Calculated properties

CdHg₂Te₃ in Cmc2₁, no. 36 by r2SCAN meta-GGA → Voigt–Reuss–Hill shear modulus 13.30 GPa, Hill-averaged Young's modulus 35.90 GPa, CdTe–HgTe mixing energy (P63mc endmembers as reference) 4.327 meV per atom, Poisson's ratio (Voigt–Reuss–Hill average) 0.349, polycrystalline P-wave velocity 2.866 km/s, vt (polycrystal) 1.380 km/s
Rb4K2AsBi in P3m1 by MACE-MPA-0 (machine-learned potential) → Voigt–Reuss–Hill shear modulus 3.59 GPa, Hill-averaged Young's modulus 9.64 GPa, Γ-point frequency of the computational cell's topmost phonon branch 108.6 cm-1, K₆AsBi–Rb₆AsBi mixing energy (P-6m2 endmembers as reference) 14.56 meV per atom, Poisson's ratio (Voigt–Reuss–Hill average) 0.344, polycrystalline P-wave velocity 2.190 km/s
ZrSiS₄ in P2/m, no. 10 by PET-OMat-S+D3(BJ) (machine-learned potential) → Voigt–Reuss–Hill shear modulus 26.29 GPa, Hill-averaged Young's modulus 65.21 GPa, SiS₂–ZrS₂ mixing energy (P-3m1 endmembers as reference) 126.4 meV per atom, Poisson's ratio (Voigt–Reuss–Hill average) 0.240
Pd₃Si in I-4, no. 82 by MACE-MPA-0 (machine-learned potential) → Voigt–Reuss–Hill shear modulus 28.80 GPa, Hill-averaged Young's modulus 81.50 GPa, C11 181.8 GPa, C12 166.7 GPa, C13 131.7 GPa, C33 214.3 GPa
La₄PdPt₃Si₄ in C2, no. 5 by MACE-MPA-0 (machine-learned potential) → Voigt–Reuss–Hill shear modulus 27.90 GPa, Hill-averaged Young's modulus 75.36 GPa, Γ-point frequency of the computational cell's topmost phonon branch 289.2 cm-1, LaPdSi–LaPtSi mixing energy (I41md endmembers as reference) -0.565 meV per atom, Poisson's ratio (Voigt–Reuss–Hill average) 0.351, polycrystalline P-wave velocity 3.820 km/s
Cd₂HgZn₃Te₆ in P31m, no. 157 by Stillinger-Weber (force field) → Voigt–Reuss–Hill shear modulus 19.26 GPa, Hill-averaged Young's modulus 51.02 GPa, Γ-point frequency of the computational cell's topmost phonon branch 265.5 cm-1, CdZnTe₂–HgZnTe₂ mixing energy (P3m1 endmembers as reference) -0.031 meV per atom, Poisson's ratio (Voigt–Reuss–Hill average) 0.324, polycrystalline P-wave velocity 3.456 km/s
CoPt₅ in Cmmm, no. 65 by MEAM (force field) → Voigt–Reuss–Hill shear modulus 72.40 GPa, Hill-averaged Young's modulus 199.2 GPa, Poisson's ratio (Voigt–Reuss–Hill average) 0.375, polycrystalline P-wave velocity 4.300 km/s, vt (polycrystal) 1.920 km/s, Debye temperature (elastic) 264.0 K
ordered LaGa₀.₅Al₂.₅ in Amm2, no. 38 by PET-MAD-S 1.6 (machine-learned potential) → Voigt–Reuss–Hill shear modulus 36.68 GPa, Hill-averaged Young's modulus 90.62 GPa, Poisson's ratio (Voigt–Reuss–Hill average) 0.235, polycrystalline P-wave velocity 4.857 km/s, vt (polycrystal) 2.857 km/s, Debye temperature (elastic) 335.0 K